First-principles data

We ran DFT (r2SCAN) on the Va_Mn^0 defect in cubic perovskite CsMnCl3 (40-atom simulation cell, with respect to the elemental phases) (remark: doubtful: it includes the strain energy of another functional's geometry) and found that its formation energy is 3.9 eV.
When the Va_Hg^0 defect (next to 4 Te) in Hg5SSeTe3 (Cm) (30-atom simulation cell, with respect to the elemental phases) is calculated with DFT (LDA) (remark: doubtful: it includes the strain energy of another functional's geometry), the formation energy is 2.0 eV.
When the Ti_V^0 defect in Ti5VAlC3 (R3m) (40-atom simulation cell, with respect to the elemental phases) is calculated with DFT-PBEsol, the formation energy is -0.9 eV.
We ran DFT-PBEsol on a neutral Al vacancy (site 2 of 3) in GaAlAs2 (P1) (24-atom cell, from the pure elements) and found that its formation energy is 3.6 eV.
We ran PET-OMat-S (machine-learned potential) on the Va_N^0 defect (site 4 of 5) in Ga4Al2N5P (Cm) (36-atom simulation cell, with respect to the elemental phases) and found that its formation energy is 3.1 eV.
When a neutral Hf interstitial in Cs2HfBrI5 (I4mm) (36-atom cell, from the pure elements) is calculated with AM05 (remark: doubtful: it includes the strain energy of another functional's geometry), the formation energy is 3.9 eV.
When the Va_Cu^0 defect (next to 3 Al and 8 Cu) in Ru2Cu7Al3 (P3m1) (36-atom simulation cell, with respect to the elemental phases) is calculated with MS1 (remark: doubtful: it includes the strain energy of another functional's geometry), the formation energy is 0.5 eV.
We ran SevenNet-l3i5+D3(BJ) (machine-learned potential) on a neutral Hg-on-Zn antisite (site 3 of 4) in Cd3HgZn4S8 (Pm) (32-atom cell, from the pure elements) and found that its formation energy is 1.2 eV.
When the Va_Ir^0 defect in Y2IrNiB2N2 (P-4m2) (32-atom simulation cell, with respect to the elemental phases) is calculated with DFT (r2SCAN), the formation energy is 3.3 eV.
When a neutral Pt vacancy in Co4PtNi (P6/mmm) (36-atom cell, from the pure elements) is calculated with PET-OMat-S (machine-learned potential), the formation energy is 1.9 eV.
We ran DFT (r2SCAN) on the Ag_Al^0 defect (site 4 of 4) in AgCuAl4 (P3m1) (24-atom simulation cell, with respect to the elemental phases) and found that its formation energy is 0.2 eV.
We ran PET-OMAD-S (machine-learned potential) on a neutral Ge vacancy in La3Ga3Ge (Imm2) (35-atom cell, from the pure elements) and found that its formation energy is 2.0 eV.